Computed values

| Formula | Symmetry | Case | Functional | Remark | Result |
|---|---|---|---|---|---|
| TiFeIrAl | F-43m | - | hybrid DFT (HSE06) | - | calculated minimum direct energy gap 1.76 eV; calculated band gap including spin-orbit coupling 1.55 eV |
| CsBaTa3Ru8In2Sn5 | P-4m2 | - | r2SCAN+rVV10 | - | E_f -0.34 eV per atom |
| HfTa2 | C2/m | - | DFT (r2SCAN) | - | average volume per atom 19.3 Å³ per atom |
| GdHf16V(CN2)9N18 | P3m1 | - | DFT (r2SCAN) | the magnetic order is undecided | magnetic moment 0.11 μB/atom |
| Hf4Pb2C3 | P-6m2 | ISPIN = 1 | DFT (r2SCAN) | - | average volume per atom 17.1 Å³ per atom |
| Sn3GeO8 | P2/m | - | DFT (r2SCAN) | - | E_f -1.82 eV per atom |
| AgGaSi3H2Br3 | C2/m | - | DFT (r2SCAN) | - | average volume per atom 22.1 Å³ per atom |
| CsTa18Nb4S4 | P4/mmm | - | DFT (r2SCAN) | - | shear modulus of elasticity 40 GPa; elastic modulus (E) 106 GPa |